1. cubic perovskite MoBaO3 [Pm-3m], neutral V_Mo defect, 35-atom cell, μi = μi(pure element): r²SCAN formation enthalpy 1.04 eV